Simulation summary

Ca2MnN3 (P-1) was studied in PBEsol, where its formation energy equals -0.95 eV per atom.